According to r2SCAN, Sc₂Pd₂Si in C2/c has a bulk modulus of 127 GPa.